First-principles data

Calculations on CaNiO2 [P4/mmm] with DFT-HSE06 (remark: doubtful) yield a calculated VBM–CBM gap of 1.61 eV. With DFT-r2SCAN, we obtain for In<sub>2</sub>Ir [Fm-3m] a calculated VBM–CBM gap of 0.00 eV. Calculations on Ge<sub>2</sub>MoSi<sub>4</sub>Ti<sub>2</sub> [C222] (+0.75% isotropic strain within the (100) plane) with DFT-r2SCAN yield a calculated VBM–CBM gap of 0.00 eV. With HSE06+D3(BJ), we obtain for C<sub>20</sub>H<sub>17</sub>N<sub>3</sub>O<sub>3</sub> [P1] (at a pressure of 1 GPa) (remark: doubtful: the cell isn't fully relaxed) a calculated VBM–CBM gap of 4.17 eV.